Calculations on orthorhombic NbV3O8 (Cmmm) with GGA-PBEsol yield a lattice constant a of 6.490 Å, a b-axis lattice constant of 6.522 Å, a lattice parameter c of 5.766 Å, a density of 5.086 g cm⁻³ and an average distance from each atom to its closest neighbor of 1.931 Å.

Calculations on B2 YZn (Pm-3m) (at 6 GPa) with DFT-LDA yield an electronic DOS in a window of about ±0.2 eV centered on the Fermi energy of 1.166 states/eV per atom, a mean Fermi speed of 2.782 10⁵ m/s, an intraband plasma frequency ω_p (isotropic average) of 4.100 eV and a directionally averaged resistivity–mean free path product of 9.565 10⁻¹⁶ Ω m².

With GGA-PBEsol, we obtain for tetragonal Zr3HfO8 (I-42m) an enthalpy of formation of -3.55 eV per atom.

Calculations on cubic strontium fluoride (-1.2% (110) biaxial strain) with AM05 yield a strain energy per atom of 1.790 meV per atom and an average in-plane stress (tensile positive) of -1.464 GPa.

Calculations on orthorhombic Fe2Ga (Cmmm) (fixed Fe2Sn cell) with BLYP yield an electronic DOS in a window of about ±0.4 eV centered on the Fermi energy of 1.034 states/eV per atom and a maximum site-projected spin moment of 2.080 μ_B.

With PET-MAD-S 1.6+D3(BJ) (machine-learned potential), we obtain for cubic tin nitride (Sn3N4) (I-43d) a cell volume per atom of 14.8 Å³ per atom.

Calculations on trigonal AuInBr4 (P3m1) with DFT-LDA yield an enthalpy of formation of -0.57 eV per atom.

With r²SCAN, we obtain for rhombohedral VWN2 (R-3m) (at 10 gigapascals) (remark: doubtful) a calculated VBM–CBM gap of 0.00 eV.